Computed values

Compound; Space group; Functional; Remark; Result
AgNi₈PdSr₂; P6̄m2; r2SCAN; doubtful; magnetic moment 0.38 μ_B/atom
Ag4Sn; I4/m; r2SCAN; -; N(E) within ~0.2 eV of E_F 0.257 states/eV per atom